| Compound | System | Method | Remark | Hf 4f7/2 core-level shift with respect to the substrate line [eV] |
|---|---|---|---|---|
| amorphous HfO2 with 6.7 OH per nm² | surface Hf atom (bonded to 6 O, and to N of the adsorbate; 3.0 Å below the adsorbate-free surface's top heavy atom) beside reacted Zr(NMe2)4 (turned into C8H25N4Zr (with H from the slab, on Hf and O)), coverage 0.84 per nm² | HSE06 ΔSCF on r2SCAN+rVV10 geometries | its lab check passed, but had no case like this; one small patch, and a learned potential made the glass; other products may be lower; less sure for a transition metal in a compound | 0.41 |